## Ru-doped Σ9 (221)[1$\bar{1}$0] symmetric tilt grain boundary of fcc Ir, solute on the Ir site 2.4 Å away from the interface plane, boundary area of 0.89 nm² per solute atom
r2SCAN results
remark: this method missed its lab check
solute segregation energy, referenced to a substitutional site in bulk Ir (negative values favour segregation): 0.14 eV

## Ta at the coincidence interface of Ir(111) with Ta-terminated WC-type TaN(0001), one impurity atom per 1.02 nm², near-coincidence match of 16:13 surface cells, in-plane rotation 13.9°, misfit accommodated by straining TaN 2.7% and 2.7%
RPBE results
remark: not checked against measurements; an idealized interface, with no sites tried inside the TaN
E$_{seg}$ at the most favorable segregation site, relative to a substitutional site in bulk Ir (negative if bound): 0.11 eV